formula  space group  case  experimental value  functional  remark  result
Rh5CoMo2  Amm2  -  -  HSE06  -  net magnetic moment μ 0.32 μB per atom
ScSeCl  -  neutral antisite chlorine on the selenium sublattice in a sheet, 36-atom cell, from the pure elements  -  r2SCAN  -  ΔE_f -0.05 eV
Ge2Sn2SeSTe2  Pm  -  -  PET-OMAD-S (machine-learned potential)  -  bulk modulus K 39 GPa
Mg4CaBa5  P4/mmm  -  -  MACE-MPA-0 (machine-learned potential)  without LO-TO splitting  highest Γ-point phonon frequency 149 1/cm
Ni5Sn  R32  neutral Sn-on-Ni antisite (next to 10 Ni and 2 Sn), 24-atom cell  -  r2SCAN  -  mean outward NN displacement Δr around the defect 0.064 Å; maximum host-atom displacement 0.202 Å
AgMgBaGe2  I-4m2  silicon dopant on a germanium site, 1 in 10  -  HISS  -  average DOS within approximately ±0.4 eV of the Fermi level 0.231 states/eV per atom
Al2AgMgSr  Imm2  (0 1 0) surface, 9.0 Å film  -  r2SCAN  -  surface energy σ 0.91 J m-2
TlKCl2  R-3m  neutral hydrogen interstitial defect, 28-atom cell  -  PBEsol  doubtful  theoretical largest energy gap near the Fermi level 1.656 eV
NiAlPb  F-43m  -  -  PET-OMat-S (machine-learned potential)  -  average volume per atom 18.9 A^3/atom
CoNi3  P-6m2  -  Co0.25Ni0.75 (alloy, Fm-3m): saturation moment per atom = 0.89 μB  HSEsol  doubtful: the cells may be in different spin or electronic states, so their differences needn't come from the stated change  net magnetic moment μ 1.10 μB per atom
AlGaAsSb  P3m1  germanium dopant on an antimony site (next to 4 Ga), 1 in 9  -  HSE06  doubtful  theoretical largest energy gap near the Fermi level 0.284 eV
Bi2La3Te  Immm  neutral hydrogen interstitial defect, 30-atom cell, from the pure elements  -  PBEsol  -  ΔE_f 0.07 eV
Co2NiAgAl4  Cmmm  (100) surface, 9.1 Å film  -  r2SCAN  -  mean nearest-neighbour (NN) spacing 2.457 Å; geometric slab thickness excluding atomic radii 8.199 Å; minimum interatomic distance 2.383 Å
Ir8Te3S9  P1  -  -  PET-OMAD-S+D3(BJ) (machine-learned potential)  -  bulk modulus K 179 GPa
ZnHgS2  Cm  (0 1 0) surface, 9.8 Å film  -  HSE06  -  valence band maximum below the vacuum level 6.39 eV
Na8Mo2N4S3O  P1  -  -  PBEsol  doubtful  effective mass of electrons 2.85 m_0
tantalum tetratelluride  C2/c  aluminum dopant on a tantalum site, 1 in 6  -  PET-OMat-S (machine-learned potential)  -  substitution energy 1.41 eV
Mg5GaSn  P4/mmm  neutral Mg vacancy (14-fold site), 28-atom cell, from the pure elements  -  optB88-vdW  doubtful: it includes the strain energy of another functional's geometry  ΔE_f -0.14 eV
Ga3In5As4Sb4  P1  neutral vacancy on the antimony sublattice (site 4 of 4), 32-atom cell  -  r2SCAN  -  mean outward NN displacement Δr around the defect -0.295 Å; maximum host-atom displacement 1.539 Å
USb2O6  C2/m  two-dimensional (2D) nanosheet, 2 layers  -  TASK  -  EA 4.07 eV
SrO4Cl2  Ccce  two-dimensional (2D) nanosheet, 2 layers  -  rev-vdW-DF2  -  valence band maximum below the vacuum level 4.88 eV
SnInSr2  P21/m  -  -  sX-LDA  -  theoretical bandgap energy 0.00 eV
hafnium digermanide  C2/c  tin dopant on a germanium site (8-fold site), 1 in 20  -  r2SCAN+D3(BJ)-ATM  doubtful: it includes the strain energy of another functional's geometry  substitution energy 0.55 eV
γ-Ni31Si12  -  neutral vacancy on the nickel sublattice (site 2 of 8), 43-atom cell  -  r2SCAN  -  mean outward NN displacement Δr around the defect -0.036 Å; maximum host-atom displacement 0.494 Å